Calculated properties

a-Ga2O3, O atom (bonded to 3 Ga; 2.69 Å from the defect) at an O vacancy holding one H (charge +1; as H on metal; the missing O was bonded to 3 Ga; nearest metals Ga at 1.8 Å, Ga at 2.1 Å, Ga at 2.4 Å, Ga at 3.2 Å and Ga at 3.5 Å)
functional: DFT-r2SCAN
remark: not checked against measurements; a learned potential made the glass; without the cell's charged background, about 0.2 eV higher per unit of positive charge; with the core hole its sign may differ
initial-state chemical shift of the O 1s binding energy from its mean in the defect-free film: 0.17 eV
initial-state ΔBE(O 1s) vs. the same atom without the defect: -0.16 eV